First-principles data

Formula, Symmetry, Case, Method, Remark, Result
LaAgZn, "P-6m2, No. 187", +1% axial strain in the [11-20] direction, DFT-PBE, -, density of states within about 0.2 eV of the Fermi energy 0.764 states/eV per atom; E(ε) − E(0) 0.373 meV/atom; uniaxial tensile stress (negative in compression) 0.622 GPa
Hf₄ZrCN₄, "Imm2, No. 44", -1.6% isotropic strain within the (001) plane, DFT-r2SCAN, -, density of states within about 0.2 eV of the Fermi energy 0.269 states/eV per atom; E(ε) − E(0) 11.45 meV/atom; half-trace of the in-plane stress tensor (compression negative) -9.666 GPa
ZrTiSi2, Cmmm, -, PW91, -, density of states within about 0.2 eV of the Fermi energy 0.561 states/eV per atom
Zn3Bi2, Pn-3m, at 1.5 GPa, DFT-PBE, doubtful, density of states within about 0.2 eV of the Fermi energy 0.266 states/eV per atom
AgCu, "P3m1, No. 156", -1.5% isotropic strain within the (11-20) plane, DFT-r2SCAN, -, density of states within about 0.2 eV of the Fermi energy 0.271 states/eV per atom; Fermi velocity averaged over the Fermi surface 11.80 10⁵ m/s; half-trace of the in-plane stress tensor (compression negative) -2.465 GPa
L11 PtCu, -, -, DFT-PBEsol, -, "density of states within about 0.2 eV of the Fermi energy 0.419 states/eV per atom; Fermi velocity averaged over the Fermi surface 7.490 10⁵ m/s; directionally averaged bare plasma frequency 7.080 eV; bare in-plane plasma frequency ω_p,ab 7.944 eV; intraband plasma frequency ω_p (E ∥ c) 4.917 eV; bulk resistivity × MFP, directional mean 7.991 10⁻¹⁶ Ω m²"
Ga₂In₃N₄As, "Imm2, No. 44", -, DFT (LDA), -, density of states within about 0.2 eV of the Fermi energy 0.152 states/eV per atom
TiGe₂, "Cmcm, No. 63", -, DFT-PBEsol, -, density of states within about 0.2 eV of the Fermi energy 0.319 states/eV per atom; energy relative to the Fddd phase 18.12 meV/atom
Hf₃CrN₄, "Pm-3m, No. 221", -, DFT-PBE, -, density of states within about 0.2 eV of the Fermi energy 0.301 states/eV per atom; near-E_F spin polarization 15.38 %; VRH shear modulus G 158.9 GPa; Young's modulus (Voigt–Reuss–Hill average) 393.8 GPa; single-crystal elastic constant C11 534.0 GPa; single-crystal elastic constant C12 110.3 GPa
ordered MnS₀.₅Se₀.₅, "P-6m2, No. 187", -, DFT-PBE, doubtful, density of states within about 0.2 eV of the Fermi energy 0.165 states/eV per atom
CsCuCl₃, "P6₃/mmc, No. 194", -, DFT-r2SCAN, -, density of states within about 0.2 eV of the Fermi energy 1.080 states/eV per atom
TaNb4C5, P-6m2, on the lattice of TaNb4N5, DFT-r2SCAN, -, density of states within about 0.2 eV of the Fermi energy 0.696 states/eV per atom